With DFT-HSE06, we obtain for the nitrogen–tantalum complex (NO–TaHf) in monoclinic HfO2 (on the O site with 3 Hf neighbours at a mean 2.08 Å, net spin 1 μB at charge +3 and 0 μB at charge +2, in a metastable form at charge +3) (remark: one charge is never the lowest (negative U); the pair isn't bound at some charges; such barriers missed their lab check, and real ones can be far lower) a height of the crossing point above the initial-state minimum in the configuration coordinate diagram, electron capture at q = +3 of 2.14 eV and a ΔE_b for e⁻ capture (Marcus), initial charge state +3 of 1.84 eV. Calculations on 3C-SiC (space group F-43m) doped with 3.0×10²¹ cm⁻³ O occupying 6.25% of the Si sites (periodic array of neutral dopants, at the undoped r2SCAN lattice, site symmetry mm2, no spin-orbit coupling) with DFT-r2SCAN (remark: not checked against measurements) yield a computed mean energy of the lowest majority-spin impurity band in the gap above the valence band edge of 0.04 eV, a computed lower edge of the lowest majority-spin in-gap impurity band relative to the VBM of -0.22 eV, a computed E_top − E_VBM of the lowest majority-spin in-gap impurity band of 0.24 eV, an occupation of the lowest in-gap majority-spin impurity band of 100 %, an O site-projected fraction of the lowest majority-channel impurity band in the gap of 15 % and an O-neighbor weight of the lowest impurity band in the majority-spin gap of 40 %. Calculations on the gas-phase dissociation Ni(OH)(hfac)⁻ → Ni(hfac) + OH⁻ (hfac: hexafluoroacetylacetonato) with ωB97M-V//ωB97X-D3(BJ) (remark: not checked against measurements) yield a dissociation energy D_0 of 3.72 eV. Calculations on NH2 adsorbed on Ge(110)-(1×1)-H with monolayer H termination of the top Ge atoms (coverage 0.74 per nm², intact) with rev-vdW-DF2//r²SCAN+rVV10 (remark: not checked against measurements; at best metastable, as a reacted form is lower in r2SCAN+rVV10; a bond of the surface opens) yield an adsorption energy E_ads (negative = exothermic) of -1.21 eV.